alpha-alumina (space group R-3c, rhombohedral), carbon incorporated on the oxygen sublattice (CO), charge +1, spin 1/2, about C1 symmetry, nucleus: Al with 5 O at 1.87 to 2.02 Å and 1 C at 1.94 Å, 1.94 Å from the atom with the most spin by PBEsol on HSE06 geometries (remark: this charge is never the stable one; the isotropic part lacks core polarization) => isotropic component of the aluminum-27 hyperfine interaction -31.3 MHz, ²⁷Al anisotropic hyperfine constant b (A∥ = a + 2b) 0.46 MHz